DFT results

crystal & system & method & remark & core-level Si 2p binding-energy shift (relative to the same atom without the defect) [eV] \\
\hline
SiO2 on the polar faces of 4H-SiC (model 3) & Si atom (bonded to 2 O at 1.66 Å, 1 C at 1.89 Å and 1 Si at 2.50 Å; 1.4 Å from the defect's centre; 1.2 Å into the amorphous SiO2 from the interface at the C face (000-1) of 4H-SiC) at an O vacancy (charge 0; 1.7 Å into the amorphous SiO2 from the interface at the C face (000-1) of 4H-SiC) in a stack & r2SCAN ΔSCF on HSE06 geometries & atoms' shifts narrowly missed their lab check; one small model of the interface; the frozen core made Si's shifts 12% too large in test molecules & -0.66 \\
nitrided SiO2 on Si(001) & Si atom (bonded to 1 F at 1.61 Å and 3 Si at 2.33 to 2.37 Å; bonded to the added F; 0.6 Å into the Si from the interface) at a Si dangling bond (backed by three Si, a model of the Pb1 centre) with added F (charge 0; at the interface) in a stack & HSE06 ΔSCF & atoms' shifts narrowly missed their lab check; one small model of the interface; the frozen core made Si's shifts 12% too large in test molecules & 1.02 \\